{"compound": "surface-bound SiH on the (100) facet of iridium", "system": "supercell area of 1.19 nm²", "method": "rev-vdW-DF2", "integral formation energy per adsorbate at 10.9 nm⁻², SiH4(g)/H2(g) references [eV]": -2.39, "integral formation energy per adsorbate at 11.8 nm⁻², SiH4(g)/H2(g) references [eV]": -2.24, "integral formation energy per adsorbate at 13.4 nm⁻², SiH4(g)/H2(g) references [eV]": -1.96}
{"compound": "gaseous SbCl2(NHMe)", "system": "name: dichloro(methylamido)antimony", "method": "binary-encounter-Bethe (BEB) theory on G0W0 levels//ωB97X-D3(BJ)", "remark": "not checked against measurements", "electron energy E_max at peak ionization cross section [eV]": 67}
{"compound": "substrate-free HfO2 film with a thickness of 6 cation layers, cut parallel to the (010) plane of the polar Pca21 crystal", "system": "polar axis along c, 2 O replaced by NH on each surface per 26 Å² cell", "method": "r2SCAN+rVV10", "remark": "not checked against measurements; sensitive to the arrangement of H; the k-mesh can miss a band edge", "E_vac − E_CBM(bulk) averaged over both faces [eV]": 1.23}
{"compound": "clean GaAs(110), strained by −3.0% in its plane", "system": "reaction PH3(g) → PH2* + H* (dissociative adsorption; PH2 goes to the Ga atom and H to the As atom) at two bonded surface atoms (bare Ga and bare As), 1.27 nm² cell", "method": "r2SCAN+rVV10", "P–Ga distance for the bond formed in the reaction, in the product [angstrom]": 2.33, "H–As distance for the bond formed in the reaction, in the product [angstrom]": 1.51}
{"compound": "bare GaP(110)", "system": "etch step *PH2 + *PH → *P + PH3(g) (PH3 forming from PH2 and a neighbouring PH; once the site has reacted with 3 HCl), 1.25 nm² cell", "method": "HSE06-D3(BJ)//r2SCAN+rVV10", "remark": "not checked against measurements; other bonds change too; the initial surface may have a lower form", "reaction energy (to the separated products, at the best site found) [eV]": 1.13}
{"compound": "ceria (CeO2)", "space_group": "Fm-3m", "system": "C on O's site", "method": "r2SCAN meta-GGA", "unpaired electron number in the q = +6 state": 0.0, "unpaired electron number in the q = +4 state": 0.0, "unpaired electron number in the q = +1 state": 1, "unpaired electron number in the q = -2 state": 0.0}
{"compound": "amorphous 3:2:1 indium-gallium-zinc oxide", "system": "O atom (bonded to 4 In; to 3 In without the defect; 3.80 Å from the defect) at interstitial H (charge +1; as a hydroxyl; nearest metals In at 2.6 Å, In at 2.7 Å, In at 2.7 Å, Ga at 2.8 Å and In at 3.0 Å)", "method": "r2SCAN meta-GGA", "remark": "not checked against measurements; a learned potential made the glass; without the cell's charged background, about 0.2 eV higher per unit of positive charge; with the core hole its sign may differ", "O 1s binding energy shift without final-state effects, relative to the O average in the defect-free film [eV]": -0.22, "initial-state oxygen 1s core-electron binding energy minus that of the same atom without the defect [eV]": 0.34}
{"compound": "wurtzite GaN", "space_group": "#186", "system": "(O_N + Li_Ga) complex, charge 0, spin 1/2, about Cs symmetry, nucleus: Ga with 4 N at 1.94 to 1.95 Å, 4.38 Å from the atom with the most spin, mean of 2 alike", "method": "PBEsol on HSE06 geometries", "⁶⁹Ga quadrupole coupling constant [MHz]": 1.77, "local spin population from Voronoi analysis [electrons]": 0.001}
{"compound": "dimerized Si(100)-(2×1) with one terminal Si-Cl bond per dimer atom", "system": "etch step (*Ge)(*Si)SiCl2 + Cl(g) → (*Ge)SiCl3 + *Si• (Cl• breaking the Si-Si back bond; once the site has reacted with 1 Cl2; Ge in place of one of the site's Si neighbours), cell area 1.18 nm²", "method": "r2SCAN+rVV10", "remark": "not checked against measurements; includes the strain of a crowded layer; without the halogen atom's spin-orbit coupling", "reaction energy from separated reactants to product at the most favorable site found [eV]": -2.57}
{"compound": "Nb at the Σ5 symmetric tilt grain boundary on the (310) plane with [001] tilt axis in fcc Cu", "system": "solute on the Cu site 2.1 Å away from the interface plane, boundary area of 0.81 nm² per solute atom", "method": "r2SCAN meta-GGA", "remark": "this method missed its lab check", "segregation energy relative to a substitutional site in bulk Cu (negative = favorable segregation) [eV]": -0.42}
{"compound": "hydroxylated wurtzite ZnO(0001), with 5.6 bridging OH per nm²", "system": "O atom (in CHO; bonded to C, and to Zn of the surface) of reacted HCOOH (split into OH (on Zn) and CHO (on O and Zn)), coverage 0.92 per nm²", "method": "r2SCAN ΔSCF on r2SCAN+rVV10 geometries", "remark": "the slab has an unscreened polarization field; other products may be lower", "O 1s final-state shift vs. the substrate line [eV]": 1.32}
{"compound": "bare rutile SnO2(110)", "system": "ordered monolayer of the carboxylic acid C7HF5O2 (R-COOH → RCOO* + H*, R = pentafluorophenyl, H* on a surface anion)", "method": "r2SCAN+rVV10 on rev-vdW-DF2 geometries", "remark": "not checked against measurements; sensitive to the slab's thickness; a small difference, which magnifies errors", "incremental reaction energy per added molecule (1.86 → 2.33 nm⁻², negative if exothermic) [eV]": -2.9, "incremental reaction energy per added molecule (2.33 → 3.11 nm⁻², negative if exothermic) [eV]": -2.6}
{"compound": "bixbyite In2O3", "space_group": "#206", "system": "point defect Os_In, charge +1, spin 1, on the In site with 6 O at a mean 2.18 Å, about Ci symmetry, nucleus: In with 6 O at 2.12 to 2.29 Å, 3.35 Å from the atom with the most spin, mean of 2 alike", "method": "r2SCAN on HSE06 geometries", "remark": "the sign means little, as η is near 1", "CQ(¹¹⁵In) [MHz]": 125}
{"compound": "amorphous oxide of In and Zn in the atomic ratio 1:3", "system": "O atom (bonded to 2 In and 2 Zn; 2.66 Å from the defect) at an O vacancy with one H 3.4 Å away (charge -1; as H on metal; the missing O was bonded to 4 Zn; the metals nearest to the vacant site are In at 1.8 Å, Zn at 1.9 Å, Zn at 1.9 Å, Zn at 2.7 Å and Zn at 3.1 Å)", "method": "r2SCAN meta-GGA", "remark": "such values missed their lab check; a learned potential made the glass; it may ionize in a larger cell; metals trap two of the electrons, and in HSE06 such forms are almost never as stable as charge +1; the sign means little, as η is near 1", "C_Q (e²qQ/h) of ¹⁷O [MHz]": 2.18, "quadrupole asymmetry parameter η": 0.98}
{"compound": "the gas-phase ligand exchange HfH3(CH3O) + AlH3 → HfH4 + AlH2(CH3O)", "method": "transition-state theory with Eckart tunneling on PW6B95-D3(BJ)//ωB97X-D3(BJ)", "remark": "not checked against measurements; in ωB97M-V at 300 °C it's limited by the products' separation, so only an upper bound; overstated, as the saddle lies below the reactants; the pair may be trapped as a complex", "log10 rate constant (cm3 molecule-1 s-1, 100 °C, high-P limit)": -21.8, "log10 rate constant (cm3 molecule-1 s-1, 200 °C, high-P limit)": -19.1, "log10 rate constant (cm3 molecule-1 s-1, 300 °C, high-P limit)": -17.3, "log10 rate constant (cm3 molecule-1 s-1, 400 °C, high-P limit)": -16.1}
{"compound": "ruthenium (0001) bearing a complete H adlayer in the fcc positions", "system": "N atom (in a molecule with no bond to the surface; bonded to 2 C and Si) of intact adsorbed trimethyl(pyrrolidino)silane, 0.99 nm⁻² coverage", "method": "RPBE ΔSCF on r2SCAN+rVV10 geometries", "remark": "its lab check passed, but had no case like this; the hole is probably overscreened in this small cell", "N 1s core-level binding energy relative to EF (calibrated against one experimental peak) [eV]": 397.61}